Simulation summary

crystal, system, method, result
gaseous AsCl2Br⁻, "doublet, anion of: bromodichloroarsine", ωB97X-D3(BJ), minimum center–ligand bond length r(As–Cl) 2.187 Å; maximum centre-to-ligand As–Cl distance 2.413 Å; As–Br separation 2.644 Å; narrowest Br–As–Cl angle 92 deg; widest Br–As–Cl angle 176 deg; Cl–As–Cl interatomic angle 92 deg
gaseous AsCl2(NHtBu), name: (tert-butylamino)dichloroarsine, ωB97X-D3(BJ), minimum center–ligand bond length r(As–Cl) 2.170 Å; maximum centre-to-ligand As–Cl distance 2.218 Å; As–N separation 1.796 Å; Cl–As–Cl interatomic angle 97 deg; narrowest Cl–As–N angle 94 deg; widest Cl–As–N angle 103 deg
gaseous AsCl2(NHMe), name: dichloro(methylamino)arsine, ωB97X-D3(BJ), minimum center–ligand bond length r(As–Cl) 2.171 Å; maximum centre-to-ligand As–Cl distance 2.198 Å; As–N separation 1.798 Å; Cl–As–Cl interatomic angle 96 deg; narrowest Cl–As–N angle 98 deg; widest Cl–As–N angle 102 deg
gaseous AsCl2(NCO)⁻, "doublet, anion of: dichloro(isocyanato)arsine", ωB97X-D3(BJ), minimum center–ligand bond length r(As–Cl) 2.415 Å; maximum centre-to-ligand As–Cl distance 2.490 Å; As–N separation 1.852 Å; Cl–As–Cl interatomic angle 179 deg; narrowest Cl–As–N angle 89 deg; widest Cl–As–N angle 90 deg